According to optB86b-vdW, F6NaNb [R-3, No. 148] has a cell volume per atom of 14.5 A^3/atom.